Compound; Space group; Functional; Remark; Result
YScAgZn; F-43m; PET-OMAD-S (machine-learned potential); -; formation energy -0.33 eV/atom
Sb6SeS5; P1, No. 1; HSE06+D3(BJ); doubtful: it includes the strain energy of another functional's geometry; enthalpy of mixing ΔH_mix from the Imm2 end members SbSe and SbS 3.402 meV/atom